DFT (r2SCAN) predicts that Cs2Ba3Mo3Re2O20 (I-4) has a Wulff shape elongation of 1, a Wulff shape flatness of 5.68, a dominant facet family's share of the equilibrium crystal shape (ECS) area of 72 % and a nanoparticle formation energy (size 5 nm) of -2.419 eV atom⁻¹.

DFT (r2SCAN) gives K5Ti3ON5 (Ima2) a shear modulus G of 20 GPa and a Young's modulus E of 53 GPa.

DFT (r2SCAN) predicts that the (10-11) face of CuSbTe (P-3m1) has a surface energy σ of 0.34 J/m^2.

DFT (r2SCAN) gives Sc3ZrP4 (P63/mmc) an atomic volume of 18.7 Å^3/atom.

r2SCAN+rVV10 gives PtRhTe3 (P63mc) a magnetic moment per atom of 0.00 μB/atom.

r2SCAN+rVV10 gives SrZnSb2 (Pnma) a magnetic moment per atom of 0.00 μB/atom.

DFT (r2SCAN) predicts that NaIrO3 (R-3) has a shear modulus G of 36 GPa and a Young's modulus E of 95 GPa.

DFT (r2SCAN) predicts that Ni3GaN (Pm-3m) has a bulk modulus K of 215 GPa.

DFT (r2SCAN) gives Zr3TiIn4Si6Te2 (Amm2) a crystal density of 6.04 g cm⁻³, a decomposition energy ΔE_d (compound minus competing phases) of 53 meV per atom, an atomisation energy per atom of 4.53 eV atom⁻¹ and a N(E_F) of 0.29 per eV per atom.

DFT (r2SCAN) gives Hf2Zr6N (P-3m1) a magnetic moment per atom of 0.00 μB/atom.

hybrid DFT (HSE06) predicts that BiAlS3 (C2/m) has a calculated direct gap E_g^dir of 2.59 eV and a calculated E_g (with SOC) of 1.61 eV.

DFT (r2SCAN) predicts that CsCu6P2 (P4/mmm) has a crystal density of 5.94 g cm⁻³, a decomposition energy ΔE_d (compound minus competing phases) of 8 meV per atom, an atomisation energy per atom of 3.61 eV atom⁻¹ and a N(E_F) of 0.33 per eV per atom.

DFT (r2SCAN) gives Mn9Fe11Ge12 (C2/m) a ΔH_f of -0.07 eV atom⁻¹.

DFT (r2SCAN) predicts that Sc2Co3Si (P63/mmc) has a ΔH_f of -0.52 eV atom⁻¹.

DFT (r2SCAN) gives MgB2N2 (R-3m) a crystal density of 3.40 g cm⁻³, a decomposition energy ΔE_d (compound minus competing phases) of 409 meV per atom and an atomisation energy per atom of 5.43 eV atom⁻¹.

DFT-PBEsol gives Sm2Tc3Ga (P63/mmc) an atomic volume of 18.3 Å^3/atom.